Al<sub>2</sub>B<sub>4</sub>As<sub>3</sub>PSb<sub>2</sub> (space group Cm, no. 8)
functional: revTPSS
remark: doubtful: it includes the strain energy of another functional's geometry
E<sub>mix</sub> (ref. AlB<sub>2</sub>P<sub>2</sub>Sb and AlB<sub>2</sub>As<sub>2</sub>Sb, both P3m1): -22.73 meV atom⁻¹